r2SCAN meta-GGA gives HfO2 in the tetragonal P42/nmc phase (in-plane cell vectors of the polar phase's (101) plane scaled by +1% biaxial strain, own orientation of lowest energy) (remark: not checked against measurements) an ε_∞ (mean) of 4.73.

r²SCAN+rVV10 predicts that monoclinic (P21/c) Hf0.25Zr0.75O2 with Ca on 3.12% of the cation sites and compensating vacancies on 1.56% of the O sites (stress-free, one quasi-random Zr24Hf7CaO63 cell) (remark: not checked against measurements) has an ε_∞ (mean) of 4.75.

DFT (PBEsol) gives Al-Ta co-doped m-Hf0.5Zr0.5O2 (P21/c), 12.5 cat% Al and 12.5 cat% Ta (relaxed lattice parameters and positions (zero stress), one Hf12Zr12Al4Ta4O64 SQS, no configurational averaging) (remark: not checked against measurements) an ε_∞ (mean) of 5.10.

HSE06 hybrid DFT gives Tm-doped monoclinic HfO2 (P21/c) with Tm on 12.5% of cation sites and charge-compensating vacancies on 3.12% of O sites (relaxed lattice parameters and positions (zero stress), one Hf28Tm4O62 SQS, no configurational averaging) (remark: not checked against measurements) an ε_∞ (mean) of 4.16.